PET-OMat-S+D3(BJ) (machine-learned potential) gives In2AlGa3N6 in #8 a bulk modulus K of 159 GPa. PET-OMat-S+D3(BJ) (machine-learned potential) predicts that YScN2 in C2/m has a bulk modulus K of 175 GPa. PET-OMAD-S (machine-learned potential) predicts that Ti3Nb3Al2C4 in #156 has a bulk modulus K of 163 GPa. PET-OMAD-S (machine-learned potential) predicts that TiVSi4 in #38 has a bulk modulus K of 145 GPa.